Computed values

unterminated 4H-SiC(11-20) surface, N atom (bonded to 2 C and Si, and to Si of the surface) of intact adsorbed SiMe3(NMe2), adsorbate coverage of 0.93 per nm² by HSE06 ΔSCF on r2SCAN+rVV10 geometries (remark: not checked against measurements; at best metastable, as a reacted form is lower) → ΔE_B(N 1s) relative to N bound to one Si and 2 C in gaseous (CH3)3SiN(CH3)2 1.75 eV
bare TiO2 anatase (101) surface, intact adsorbed N2H4, adsorbate coverage of 0.86 per nm² by r2SCAN on r2SCAN+rVV10 geometries → vacuum level (VL) shift due to the adsorbate, referenced to the adsorbate-free surface -0.40 eV